Computed values

Mn-substituted InGaZnO4 (R3m, 11.1% of the In sublattice, 1.4×10²¹ cm⁻³) (periodically doped crystal, Ga and Zn segregated by layer, neutral dopants, cell held at the pristine r2SCAN size and shape, no spin-orbit interaction) was studied in HSE06 on r2SCAN geometries (remark: not checked against measurements), where its majority-channel Mn d-level centroid in the conduction band, E − E_VBM equals 3.52 eV, its bottom of the majority-spin manganese d band within the conduction band above the valence-band edge equals 3.48 eV, its top of the Mn d level in the majority-spin channel of the conduction band above the valence band maximum equals 3.56 eV, its filling of the majority-spin Mn d level in the conduction band equals 0.0 % and its Mn site-projected fraction of the majority-channel Mn d-like CB states equals 64 %.